Sn<sub>7</sub>C (tin carbide) (Pmm2) (+0.75% uniaxial strain along [001]) was studied in MS2, where its mean density of states in a window of roughly ±0.2 eV centred on E<sub>F</sub> equals 0.186 states/eV per atom.
K<sub>2</sub>NaZnF<sub>6</sub> (potassium sodium zinc fluoride) (I4/m) was studied in MS-PBEl (remark: doubtful: the average over energy may be far from the value at the Fermi level itself, and can even change the other way), where its mean density of states in a window of roughly ±0.2 eV centred on E<sub>F</sub> equals 0.870 states/eV per atom.
CaRhGeSi2 (I4mm) (on the lattice of SrRhGeSi2) was studied in LDA, where its mean density of states in a window of roughly ±0.2 eV centred on E<sub>F</sub> equals 0.391 states/eV per atom.
Within HISS+SOC, Zr2CO (R-3m) (-1% uniaxial strain along [0001]) is found to have a mean density of states in a window of roughly ±0.2 eV centred on E<sub>F</sub> of 0.213 states/eV per atom, a mean magnitude of the group velocity on the Fermi surface of 7.966 10⁵ m/s, an elastic strain energy of 1.251 meV per atom and a uniaxial stress (tension positive) of -3.172 GPa.